- complexation reaction [Ru(C2H7NO)(H2O)4]³⁺ + C2H7NO = [Ru(C2H7NO)2(H2O)2]³⁺ + 2 H2O in water, ligand, in any protonation state: ethanolamine: r²SCAN-D4/SMD//B3LYP-D4 with no outer waters (remark: the same calculation in ωB97M-V/SMD missed its lab check; the method's mean absolute error on like measurements is 8.8 log units) log10 of the binding constant at 25 °C 14.3
- binding of F⁻ to [SiF5(H2O)]⁻ in water to give [SiF6]²⁻ and H2O: LC-ωPBE-D3(BJ)/SMD//B3LYP-D4 with no outer waters (remark: the same calculation in ωB97M-V/SMD missed its lab check; the method's mean absolute error on like measurements is 8.8 log units) log10 of the binding constant at 25 °C 14.9
- reaction [Ga(H2O)6]³⁺ + CHO2⁻ ⇌ [Ga(CHO2)(H2O)5]²⁺ + H2O in aqueous solution, ligand, in any protonation state: formate: r²SCAN-D4/SMD//B3LYP-D4 with no outer waters (remark: the same calculation in ωB97M-V/SMD missed its lab check; the method's mean absolute error on like measurements is 8.8 log units) log10 of the binding constant at 25 °C 13.2
- the aqueous equilibrium [In(C3H2O4)(H2O)4]⁺ + C3H2O4²⁻ ⇌ [In(C3H2O4)2(H2O)2]⁻ + 2 H2O, ligand, in any protonation state: malonate: r²SCAN-D4/SMD//B3LYP-D4 with 12 explicit outer waters (remark: the same calculation in ωB97M-V/SMD missed its lab check; the method's mean absolute error on like measurements is 1.9 log units) log10 of the binding constant at 25 °C 5.7
- the aqueous equilibrium [Ga(H2O)6]³⁺ + C6H4NO2⁻ ⇌ [Ga(C6H4NO2)(H2O)4]²⁺ + 2 H2O, ligand, in any protonation state: picolinate: DLPNO-CCSD(T)/CBS//B3LYP-D4 plus ωB97M-V/SMD solvation with no outer waters (remark: the same calculation in ωB97M-V/SMD missed its lab check; the method's mean absolute error on like measurements is 9.5 log units) log10 of the binding constant at 25 °C 21.3
- the aqueous equilibrium [MoCl4(H2O)2] + Cl⁻ ⇌ [MoCl5(H2O)]⁻ + H2O: PBE0-D3(BJ)/SMD//B3LYP-D4 with no outer waters (remark: the same calculation in ωB97M-V/SMD missed its lab check; the method's mean absolute error on like measurements is 8.8 log units) log10 of the binding constant at 25 °C 8.2
- aqueous complexation reaction [Fe(H2O)6]³⁺ + C2H6O7P2²⁻ = [Fe(C2H7O7P2)(OH)(H2O)4]⁺ + H2O, ligand, in any protonation state: 1-hydroxyethane-1,1-diphosphonate: r²SCAN-D4/SMD//B3LYP-D4 with no outer waters (remark: the same calculation in ωB97M-V/SMD missed its lab check; the method's mean absolute error on like measurements is 8.8 log units) log10 of the binding constant at 25 °C 26.3
- reaction of [Cr(NH3)5(H2O)]³⁺ with NH3 in water to yield [Cr(NH3)6]³⁺ and H2O: PBE0-D3(BJ)/SMD//B3LYP-D4 with no outer waters (remark: the same calculation in ωB97M-V/SMD missed its lab check; the method's mean absolute error on like measurements is 8.8 log units) log10 of the binding constant at 25 °C 5.5